Calculated properties

As4Be2GeSn (No. 82) by DFT (PBEsol) => hole effective mass (harmonic mean over directions) 0.161 m_e, GH 47.20 GPa, Hill Young's modulus EH 115.8 GPa, elastic modulus C11 116.0 GPa, elastic modulus C12 49.63 GPa